Calculated properties

crystal	symmetry	system	method	volume [Å³ per atom]
orthorhombic B₈N₆PAs	Pmm2	at 4.5 GPa	PBE+D3(BJ)	9.6